First-principles data

Q: What does DFT (PBEsol) give for tetragonal AgInTe2 (silver indium telluride) (space group #122)?
A: The lattice parameter a is 6.431 angstrom, the unit-cell parameter c is 12.77 angstrom, the ρ_calc is 6.010 g/cc, the mean nearest-neighbour distance is 2.762 angstrom and the mean nearest-neighbour (NN) distance of indium for a coordination number of 4 is 2.812 angstrom.
Measurements on it find a = 6.43, c = 12.59 Å (chalcopyrite) and a density of 6.12 g/cm³ (chalcopyrite, X-ray).

Q: What does PBE+D4 give for a sheet of Bi4SSe3Te2 (space group C2/m) (2 layers)?
A: The electron affinity (EA) is 4.65 eV.

Q: What does SCAN give for trigonal HfZrVN3 (hafnium zirconium vanadium nitride) (space group #156) (remark: doubtful: the cell's symmetry or starting geometry may have kept it from a lower structure)?
A: The D(E) averaged from about 0.4 eV below to about 0.4 eV above E_F is 0.532 states/eV per atom.

Q: What does DFT (PBE) give for a thin film exposing the (010) face of TiIrSi2 (titanium iridium silicide) (~9 Å thick, indexed on the ordered crystal's axes, outermost Si replaced by Ge)?
A: The D(E) averaged from about 0.2 eV below to about 0.2 eV above E_F is 0.676 states/eV per atom.

Task: estimate the DFT (PBE) result for Cd incorporated on the Mn sublattice (site 1 of 2) in alpha-Mn3O4 (1 of 12 replaced).
Answer: net spin magnetic moment per cell 17 μB and maximum site-projected spin moment 4.490 μB

Q: What does DFT (PBE) give for 1H-CaAlSi?
A: The ΔH_f is -0.38 eV/atom.

Q: What does DFT (PBE) give for hexagonal Hf2S (hafnium sulfide) (space group #194) (remark: doubtful)?
A: The D(E) averaged from about 0.4 eV below to about 0.4 eV above E_F is 0.426 states/eV per atom.

Task: estimate the r2SCAN meta-GGA result for a neutral N vacancy (next to 3 Al and 3 Ga) in trigonal GaAl2N3 (gallium aluminum nitride) (space group #164) (periodic cell with 24 atoms).
Answer: average displacement of first-nearest-neighbor atoms away from the defect site -0.019 angstrom and maximum atomic displacement in the host lattice 0.089 angstrom